Calculated properties

Within r2SCAN+rVV10, Tl3PrY2Se6 (space group C2/m, monoclinic) is found to have an electron effective mass mn* (density of states) of 2.8 mₑ, a conduction band effective density of states Nc at 300 K of 1.2e+20 per cm³, a CB1–CB2 separation of 0.05 eV, a mh of 0.29 mₑ, a mh* (DOS) of 0.30 mₑ and a VB effective density of states at 300 K of 4.2e+18 per cm³.